LiGaGe-type LiZnSb by r2SCAN+rVV10 → magnetic moment 0.00 μB per atom
RhTe₂ (space group C2/m) by r2SCAN → magnetic moment 0.00 μB per atom
Cu₂HgTeI₂ (space group Cmc2₁) by r2SCAN+rVV10 → magnetic moment 0.00 μB per atom
In2(BF4)F (space group P-1) by r2SCAN → magnetic moment 0.00 μB per atom
Ag₂ZrCl₆ (space group P-31m) by r2SCAN+rVV10 → magnetic moment 0.00 μB per atom
Ca₂Br₃F (space group Pnma) by vdW-DF3-opt2 → magnetic moment 0.00 μB per atom
BiAsO₄ (space group P4/nbm) by r2SCAN → magnetic moment 0.00 μB per atom
anti-Ruddlesden–Popper Ca4As2O (space group I4/mmm) by HSE06 → magnetic moment 0.00 μB per atom
Th₂N₂S (space group P-3m1) by r2SCAN → magnetic moment 0.00 μB per atom
Zn₂(NH₂)F₃ (space group P2₁/m) by r2SCAN+rVV10 → magnetic moment 0.00 μB per atom
Mo₂In₇C (space group P-3m1) by r2SCAN → magnetic moment 0.00 μB per atom
TlYTe₂ (space group R-3m) by r2SCAN → magnetic moment 0.00 μB per atom
GaTe₄(NH₂) (space group P1) by HSE06+D3 → magnetic moment 0.00 μB per atom
ordered RaSr₀.₅Ca₀.₅ (space group P4/mmm) by PBEsol → magnetic moment 0.00 μB per atom
CsI₂F (space group P4/mmm) by r2SCAN+rVV10 → magnetic moment 0.00 μB per atom
scheelite-type PbWO4 (space group I41/a) by HSE06 → magnetic moment 0.00 μB per atom
Zr2Se2S (space group C2/m) by r2SCAN → magnetic moment 0.00 μB per atom
Ag₂GaS₂Cl (space group Cmc2₁) by r2SCAN+rVV10 → magnetic moment 0.00 μB per atom
Sr₃Pb₅TeBr₁₄ (space group Imm2) by r2SCAN → magnetic moment 0.00 μB per atom
LaAl2Ge2 (space group P-3m1) by r2SCAN → magnetic moment 0.00 μB per atom
LiScC₂ (space group Immm) by r2SCAN → magnetic moment 0.00 μB per atom
Mg2ZnO3 (space group P-3m1) by HSE06 → magnetic moment 0.00 μB per atom
ordered Sr₀.₅Ca₀.₅Rh₂ (space group F-43m) by r2SCAN → magnetic moment 0.00 μB per atom
MgIrCuSn (space group F-43m) by r2SCAN+rVV10 → magnetic moment 0.00 μB per atom
Rb₂MgBr₄ (space group I4/mmm) by r2SCAN+rVV10 → magnetic moment 0.00 μB per atom
rock-salt MnO (space group Fm-3m) by r2SCAN+U → magnetic moment 0.00 μB per atom
NaLi₃O (space group R3m) by r2SCAN → magnetic moment 0.00 μB per atom
Ca₂AlVO₆ (space group C2/m) by r2SCAN → magnetic moment 0.00 μB per atom
Ba₂NiO₃ (space group Immm) by r2SCAN → magnetic moment 0.00 μB per atom
TlSnSbS₃ (space group Cc) by r2SCAN → magnetic moment 0.00 μB per atom
CsGaSi2O6 (space group C2221) by r2SCAN → magnetic moment 0.00 μB per atom
KNaSn2O3 (space group P1) by PBEsol → magnetic moment 0.00 μB per atom